Computed values

| compound | space group | system | theory | remark | result | measured |
|---|---|---|---|---|---|---|
| ThZrRu2 | Fm-3m | - | DFT (PBEsol) | - | volume 19.1 Å³ per atom | - |
| α-titanium silicocarbide (10-10) | - | - | r2SCAN meta-GGA | - | surface energy 2.07 J/m² | - |
| Y7ZrW4N16 | Pm | - | r2SCAN meta-GGA | - | share of the positive part of the expansion at 300 K that modes with a negative Grüneisen parameter cancel, by r2SCAN 5 %; mean linear thermal expansion at 300 K in the full quasi-harmonic approximation by r2SCAN 6.0 10⁻⁶/K; thermal pressure coefficient from 300 to 1000 K by r2SCAN 2.79 MPa/K | - |
| Sr2CuO2Cl | R-3m | - | HSE06+D3 | - | formation energy -2.32 eV per atom | - |
| KMoS | P63/m | - | r2SCAN, from the Fermi surface | - | mean plasma frequency 2.09 eV | - |
| GeOsSe | Pmn21 | - | r2SCAN meta-GGA | - | electronic permittivity by r2SCAN 17.34 | - |
| lithium vanadium disulfide (LiVS2) | P63mc | - | r2SCAN+rVV10 | the magnetic order is undecided | magnetic moment 0.00 μB per atom | - |
| Co3Ge4Si3 | Im-3m | - | r2SCAN meta-GGA | - | density 6.73 g/cm³; energy above competing phases 282 meV/atom; cohesive energy 4.38 eV/atom; states at Fermi level 0.05 per eV per atom | - |
| copper diphosphide (CuP2) | P21/c | temperature: 600, bands: hse06, carriers: holes, doping: 19 | strained cells' stresses (r2SCAN) | - | longitudinal modulus, as AMSET was given it 178 GPa | - |
| scandium zirconate (Sc4Zr3O12) | P-1 | - | r2SCAN meta-GGA | - | formation energy -3.79 eV per atom | - |
| Sr6Mg23Zn | Fm-3m | - | r2SCAN, at 300 K with vibrations | - | volume at 300 K with vibrations by r2SCAN 28.39 Å³ per atom | - |
| Fe4O3F5 | Cmcm | - | r2SCAN+U | - | density 4.50 g/cm³; energy above competing phases 38 meV/atom | - |
| Ti5Ga2C3 | R-3m | - | r2SCAN meta-GGA | - | volume 12.9 Å³ per atom | - |
| Ga5As5H5IBr4 | Pmn21 | - | HSE06 hybrid DFT | - | calculated band gap 2.82 eV | - |
| Cs3Na3Be3(BO3)4 | R3m | - | DFT (PBEsol) | - | formation energy -2.27 eV per atom | - |
| BaCaSbI | R3m | - | rev-vdW-DF2 | - | volume 39.2 Å³ per atom | - |
| C10H17 | P-1 | - | r2SCAN+rVV10 | - | density 1.13 g/cm³; energy above competing phases 79 meV/atom; cohesive energy 4.45 eV/atom | - |
| Mg19BeSe20 | P3m1 | gap: G0W0, wavelength: 589, thickness: 500 | r2SCAN with independent particles and G0W0's gap, where absorption reaches 1 per μm | by direct transitions alone, 1.79 eV above the indirect gap | photon energy at which absorption reaches 1 per μm 3.48 eV | - |
| tungsten silicide (WSi2) | C222 | - | r2SCAN's bands fitted to HSE06's (with spin-orbit coupling) | - | band gap of the bands used, in HSE06 with spin-orbit coupling, negative for an overlap -0.15 eV | - |
| Ni3Be2Si (11-20) | P-3m1 | no spin | r2SCAN meta-GGA | - | work function 5.14 eV | - |
| Co4Pt | I4/m | double counting: fixed, bands: r2scan, kelvin: 600 | r2SCAN+DMFT at 600 K with a fixed double counting, paramagnetic, with an assumed rate for phonons | - | resistivity at 600 K by DMFT 26 μΩ cm | - |
| Ca2C | Fm-3m | - | HSE06 hybrid DFT | - | magnetic moment 0.00 μB per atom | - |
| chromic oxide (Cr2O3) | R-3c | temperature: 300, grain: 20 | r2SCAN+U | without scattering by spins | lattice thermal conductivity in its best direction at 300 K by the Boltzmann equation in r2SCAN+U 67.12 W/(m K); mean lattice thermal conductivity with one isotope of each element at 300 K by the Boltzmann equation in r2SCAN+U 59.13 W/(m K); lattice thermal conductivity along a at 300 K by the Boltzmann equation in r2SCAN+U 53.80 W/(m K); lattice thermal conductivity along b at 300 K by the Boltzmann equation in r2SCAN+U 53.80 W/(m K); lattice thermal conductivity along c at 300 K by the Boltzmann equation in r2SCAN+U 67.12 W/(m K) | thermal conductivity = 33 W/(m K) (296 K, bulk), thermal conductivity = 7.5 W/(m K) (ceramic) |
| Cu2MgGeTe4 | I-42m | - | r2SCAN meta-GGA | - | density 5.36 g/cm³; energy above competing phases 28 meV/atom; cohesive energy 3.14 eV/atom | - |